DFT results

formula	system	method	remark	²H quadrupole coupling C_Q (eQV_zz/h) [MHz]	quadrupolar asymmetry
amorphous InGaZnO4 of low density (5.53 g/cm³)	H atom (of a hydroxyl; nearest O at 0.974 and 1.94 Å; its O has In at 2.10 Å (which has 6 O), In at 2.23 Å (4 O)) at interstitial H (charge -1; as a hydroxyl; nearest metals In at 2.6 Å, In at 2.7 Å, In at 2.9 Å, Ga at 3.1 Å and In at 3.3 Å)	LAK on r²SCAN geometries	such values missed their lab check, which had only other elements; a learned potential made the glass; metals trap two of the electrons, and in HSE06 such forms are almost never as stable as charge +1	0.268	0.04